Calculations on VGe3 in #223 with DFT (LDA) yield a density of states within about 0.4 eV of the Fermi level of 0.671 states/eV per atom, a spin polarisation near the Fermi level of -13.56 % and a largest spin moment on one atom of 1.755 μB.

Calculations on a (0001) surface slab of Mn3Ir (slab thickness of about 8 Å) with PW91 yield a work function of 4.95 eV.

With PET-OMat-S (machine-learned potential), we obtain for a neutral Kr interstitial in GeSi5N8 in Pm (28-atom cell, from the pure elements) a formation energy of 4.33 eV.

With DFT-r2SCAN, we obtain for substitutional bismuth on the germanium site (site 1 of 2) in Ge3TiO8 in #12 (16.7% Bi doping) a lattice constant a of 9.065 Å, a lattice constant b of 6.008 Å, a lattice constant c of 4.540 Å, a mean distance from the doped site to its 6 nearest neighbours of 2.133 Å and a change in volume per atom of 6.938 %.